{"compound": "C24H30Cl4N4O2", "space_group": "P-1", "method": "r2SCAN+rVV10", "nearest neighbours (H–O) [Å]": 0.98, "nearest neighbours (H–N) [Å]": 1.05, "nearest neighbours (C–H) [Å]": 1.08, "nearest neighbours (C–C) [Å]": 1.38, "nearest neighbours (H–Cl) [Å]": 1.92}
{"compound": "VMnAlB2", "space_group": "Amm2", "method": "r²SCAN", "nearest neighbours (B–B) [Å]": 1.76, "nearest neighbours (V–B) [Å]": 2.21, "nearest neighbours (Mn–B) [Å]": 2.24, "nearest neighbours (Al–B) [Å]": 2.26}
{"compound": "Au4Mg6Ba", "space_group": "P-6m2", "method": "r²SCAN", "nearest neighbours (Mg–Au) [Å]": 2.75, "nearest neighbours (Ba–Au) [Å]": 3.53}
{"compound": "RhNiF6", "space_group": "Fm-3m", "method": "r2SCAN+U", "nearest neighbours (Rh–F) [Å]": 1.91, "nearest neighbours (Ni–F) [Å]": 1.98}
{"compound": "Cs2NaHoCl6", "space_group": "Fm-3m", "method": "r2SCAN+rVV10", "nearest neighbours (Ho–Cl) [Å]": 2.60, "nearest neighbours (Na–Cl) [Å]": 2.70, "nearest neighbours (Cs–Cl) [Å]": 3.75}
{"compound": "Ac2YK3S6", "space_group": "C2/m", "method": "r2SCAN+rVV10", "nearest neighbours (Y–S) [Å]": 2.79, "nearest neighbours (Ac–S) [Å]": 2.98, "nearest neighbours (K–S) [Å]": 3.19}
{"compound": "HfCrAgS4", "space_group": "P2", "method": "r²SCAN", "nearest neighbours (Cr–S) [Å]": 2.43, "nearest neighbours (Hf–S) [Å]": 2.49, "nearest neighbours (Ag–S) [Å]": 2.57}
{"compound": "VSc2MnO6", "space_group": "P1", "method": "r2SCAN+U", "nearest neighbours (V–O) [Å]": 1.81, "nearest neighbours (Sc–O) [Å]": 2.03, "nearest neighbours (Mn–O) [Å]": 2.05}
{"compound": "NaCdInBr6", "space_group": "P312", "method": "r2SCAN+rVV10", "nearest neighbours (In–Br) [Å]": 2.69, "nearest neighbours (Cd–Br) [Å]": 2.76, "nearest neighbours (Na–Br) [Å]": 2.96}
{"compound": "C9H12N2O5", "space_group": "P21", "method": "r2SCAN+rVV10", "nearest neighbours (H–O) [Å]": 0.97, "nearest neighbours (H–N) [Å]": 1.02, "nearest neighbours (C–H) [Å]": 1.09, "nearest neighbours (C–O) [Å]": 1.22, "nearest neighbours (C–C) [Å]": 1.50}
{"compound": "CdPSe2S", "space_group": "C2/m", "method": "r2SCAN+rVV10", "nearest neighbours (P–S) [Å]": 2.02, "nearest neighbours (P–Se) [Å]": 2.19, "nearest neighbours (Cd–S) [Å]": 2.75}
{"compound": "KScSe2O6", "space_group": "Pnma", "method": "r²SCAN", "nearest neighbours (Se–O) [Å]": 1.69, "nearest neighbours (Sc–O) [Å]": 2.06, "nearest neighbours (K–O) [Å]": 2.78}
{"compound": "NbNiRhCu", "space_group": "I-4m2", "method": "r²SCAN", "nearest neighbours (Nb–Ni) [Å]": 2.64, "nearest neighbours (Nb–Rh) [Å]": 2.64, "nearest neighbours (Ni–Cu) [Å]": 2.64}
{"compound": "ThCsSe2F", "space_group": "P21/m", "method": "r2SCAN+rVV10", "nearest neighbours (Th–F) [Å]": 2.16, "nearest neighbours (Th–Se) [Å]": 2.87, "nearest neighbours (Cs–F) [Å]": 2.92}
{"compound": "AuPd4Mn", "space_group": "Cmmm", "method": "r²SCAN", "nearest neighbours (Mn–Pd) [Å]": 2.77, "nearest neighbours (Pd–Au) [Å]": 2.77, "nearest neighbours (Pd–Pd) [Å]": 2.77}
{"compound": "Zr5Sb4", "space_group": "P63/mcm", "method": "r²SCAN", "nearest neighbours (Zr–Sb) [Å]": 2.89, "nearest neighbours (Zr–Zr) [Å]": 2.97}